When Ca_Zn in inverse spinel SnZn2O4 (space group P4122) (Wyckoff 4c, CN = 4 (O), d_avg = 1.99 Å) is calculated with r2SCAN with HSE06 band edges, the only stable charge is 0.00 e.

When an O atom (of a hydroxyl; neighbours Zn at 2.04 Å (which has 4 O), In at 2.14 Å (6 O), Ga at 2.18 Å (5 O); H at 1.022 Å; 1.02 Å from the defect) at interstitial H (charge +1; as a hydroxyl; nearest metals Zn at 2.4 Å, Ga at 2.5 Å, In at 2.6 Å, In at 2.7 Å and In at 2.7 Å) in amorphous In-Ga-Zn oxide (In:Ga:Zn = 2:1:1) is calculated with LAK ΔSCF on r2SCAN geometries (remark: a learned potential made the glass; without the cell's charged background, about 0.2 eV higher per unit of positive charge), the core-level O 1s binding-energy shift (relative to its element's mean in the defect-free film) is 1.47 eV.

We ran HSE06-D3(BJ)//r2SCAN+rVV10 on the reaction O-[C4H12NSi]* + HfCp(NMe2)3 → O-Hf(C5H5)(NMe2)2* + [C4H12NSi]NMe2 (HfCp(NMe2)3 = (cyclopentadienyl)tris(dimethylamido)hafnium) at a full inhibitor layer of bis(dimethylamino)dimethylsilane (bound by SiMe2(NMe2)2 + H* → SiC4H12N* + C2H7N; 2.1 per nm²) on amorphous SiO2 with 4.1 OH per nm² (1.45 nm² cell) (remark: not checked against measurements; one patch of a glass that a learned potential made; the slab has a lower form) and found that its reaction energy (from the separated reactants to the adsorbed products) is 0.70 eV and its reaction energy (from the separated reactants to the separated products) is -0.42 eV.

When the aqueous conversion of [PbF(OH)(H2O)2] (seesaw, singlet) to [PbF(OH)] (bent, singlet) (balanced with H2O(l)) is calculated with PBE0-D3(BJ)/SMD//B3LYP-D4 with no outer waters (remark: not checked against measurements), the standard Gibbs energy change at 25 °C is -2.4 kJ/mol.

When an ordered alloy with As on 1 of 8 Si sites in Si (space group Fd-3m) (neutral Si7As cell of symmetry P-43m, in shear on (111) along [11-2], other stresses relaxed) is calculated with DFT-r2SCAN, the strain energy (at 42% shear strain) is 238.2 meV/atom, the strain energy (at 45.5% shear strain) is 275.1 meV/atom, the strain energy (at 49% shear strain) is 312.8 meV/atom and the strain energy (at 52.5% shear strain) is 327.3 meV/atom.

When an O atom (bonded to 3 In and 1 Zn; 3.08 Å from the defect) at an O vacancy holding one H (charge -1; as H on metal; the missing O was bonded to 1 In and 2 Zn; nearest metals Zn at 1.9 Å, Zn at 2.3 Å, Zn at 2.9 Å, In at 2.9 Å and Zn at 3.3 Å) in amorphous In-Ga-Zn oxide (In:Ga:Zn = 1:1:2) is calculated with LAK on r2SCAN geometries (remark: such values missed their lab check; a learned potential made the glass; it may ionize in a larger cell; metals trap two of the electrons, and in HSE06 such forms are almost never as stable as charge +1; includes a lasting rearrangement of the glass), the quadrupole coupling C_Q of ¹⁷O is -2.23 MHz.

We ran PBE0-D3(BJ)//ωB97X-D3(BJ) on the gas-phase dissociative ionization e⁻ + TeMe(SMe) → TeMe + SMe⁺ + 2 e⁻ (remark: not checked against measurements) and found that its thermochemical threshold energy at 0 K is 11.27 eV.

When the reaction Si-O + NH3 → Si-NH2 + H-O of one molecule with one Si-O bond in BPSG oxide with atomic ratios B/Si = 3/14 and P/Si = 2/14 (simulation cell Si28B6P4O75) (one representative site, d(Si–O) = 1.64 Å, ∠Si–O–Si = 128°, attacked Si bound to 4 O, leaving O to 2 Si) is calculated with PBE0-D3(BJ) on r2SCAN+rVV10 geometries (remark: not checked against measurements; the glass is a bond-switching model; other bonds change too), the energy of the molecule beside the bond before it reacts (relative to the free gas and the empty glass) is -0.98 eV.